When a substitutional Au impurity at the Hg site (site 2 of 2) in BeHg3Te4 (I-42m, #121) (1 in 12) is calculated with GGA-PBEsol, the energy of substitution is 0.6 eV.
We ran HSE on a substitutional As impurity at the P site (5-fold site) in La2Ir4CuP3 (P-4m2, #115) (1 in 9) (remark: doubtful: it includes the strain energy of another functional's geometry) and found that its energy of substitution is 0.5 eV.
When a substitutional Ga impurity at the Zn site (3-fold site) in PrZn3P3 (P6_3/mmc, #194) (1 in 18) is calculated with HSE (remark: doubtful: it includes the strain energy of another functional's geometry), the energy of substitution is -5.3 eV.
We ran PET-MAD-S 1.6+D3(BJ) (machine-learned potential) on a substitutional Cs impurity at the K site in K2P2O5F2 (C2/c, #15) (1 in 8) and found that its energy of substitution is 0.3 eV.
When a substitutional Pt impurity at the Co site in Ru3CoAl4 (P4/mmm, #123) (1 in 4) is calculated with r2SCAN-L (remark: doubtful: it includes the strain energy of another functional's geometry), the energy of substitution is -1.1 eV.
When a substitutional In impurity at the Cd site (next to 3 S and 1 Te) in MgCd2STe2 (P3m1, #156) (1 in 8) is calculated with LDA (remark: doubtful: it includes the strain energy of another functional's geometry), the energy of substitution is 0.5 eV.
We ran r²SCAN on a substitutional P impurity at the Se site in CaYSe2 (R-3m, #166) (1 in 14) and found that its energy of substitution is 0.3 eV.
We ran GGA-PBEsol on a substitutional Br impurity at the O site (next to 2 Sc and 1 Ta) in wolframite-type ScTaO4 (1 in 16) and found that its energy of substitution is 5.9 eV.